Calculated properties

Task: estimate the r²SCAN result for Mg2Pt3Ga2 (R-3m, rhombohedral).
Answer: bulk modulus B 134 GPa

Q: What does r2SCAN+U give for CeY2PuO8 (Pmmm, orthorhombic)?
A: The Pu spin moment magnitude (with SOC) is 2.15 Bohr magnetons.